{"compound": "half-Heusler LiAuSb", "method": "DFT (PBE)", "heat of formation [eV atom⁻¹]": -0.47}
{"compound": "Pd2InBi", "space_group": "P4/mmm", "method": "DFT (r2SCAN)", "heat of formation [eV atom⁻¹]": -0.36}
{"compound": "Y3AlO6", "space_group": "Cmc21", "method": "DFT (r2SCAN)", "heat of formation [eV atom⁻¹]": -3.74}
{"compound": "ZnFe4F14", "space_group": "C2", "method": "r2SCAN+U", "heat of formation [eV atom⁻¹]": -2.60}
{"compound": "VCrB3", "space_group": "Cmcm", "method": "DFT (PBE)", "heat of formation [eV atom⁻¹]": -0.66}
{"compound": "Ba2CdWO6", "space_group": "I4/m", "method": "hybrid DFT (HSE06)", "heat of formation [eV atom⁻¹]": -2.42}
{"compound": "PbBi2CuO5", "space_group": "P-4", "method": "r2SCAN+rVV10", "heat of formation [eV atom⁻¹]": -0.93}
{"compound": "La2O(CN2)2", "space_group": "Pm", "method": "DFT (r2SCAN)", "heat of formation [eV atom⁻¹]": -1.40}
{"compound": "Rb2KInF6", "space_group": "Cc", "method": "DFT (r2SCAN)", "heat of formation [eV atom⁻¹]": -2.96}
{"compound": "Na2CuTaSe4", "space_group": "I222", "method": "DFT (r2SCAN)", "heat of formation [eV atom⁻¹]": -0.94}
{"compound": "ReP2H8I6", "space_group": "Fm-3m", "method": "r2SCAN+rVV10", "heat of formation [eV atom⁻¹]": -0.10}
{"compound": "MgRu2Sn", "space_group": "Fm-3m", "method": "DFT (r2SCAN)", "heat of formation [eV atom⁻¹]": -0.12}
{"compound": "Yb2FeP2", "space_group": "Ibam", "method": "DFT (r2SCAN)", "heat of formation [eV atom⁻¹]": -1.12}
{"compound": "CsCuCo2O6", "space_group": "P-1", "method": "DFT (r2SCAN)", "heat of formation [eV atom⁻¹]": -1.15}
{"compound": "ErMo2Si2C", "space_group": "P4/mmm", "method": "DFT (r2SCAN)", "heat of formation [eV atom⁻¹]": -0.46}
{"compound": "AgAuCl4", "space_group": "C2/c", "method": "DFT (PBE)", "heat of formation [eV atom⁻¹]": -0.43}